## Br2 Cl4 Hf1 Rb2 in C2/m, monoclinic
DFT-PBEsol results
V/N: 30.2 Å³ per atom